At the r2SCAN+rVV10 level, LiCaYMgS4 (space group P2/m) shows a computed smallest direct gap of 2.56 eV.

According to r2SCAN+rVV10, wurtzite-stannite SnHgAg2Se4 has a theoretical density of 6.40 g/cm³, a decomposition energy (negative if stable) of 14 meV per atom and a cohesive energy Ec of 2.93 eV/atom. Measurements on it find a density of 6.523 g/cm³ (orthorhombic, calculated from X-ray data).